{"compound": "TiCu3", "space_group": "Pmmn", "system": "-3% uniaxial strain along [010], other dimensions held", "method": "PBEsol", "computed band gap [eV]": 0.00}
{"compound": "AuAgIn4", "space_group": "P4/mmm", "method": "HSE06", "computed band gap [eV]": 0.00}
{"compound": "tetragonal HgMgSiGeP₄", "space_group": "I-4, no. 82", "method": "PBEsol", "computed band gap [eV]": 1.32}
{"compound": "trigonal Al₂GaScN₄", "space_group": "P3m1, no. 156", "system": "+1% uniaxial deformation along [0001]", "method": "r2SCAN0", "computed band gap [eV]": 4.99}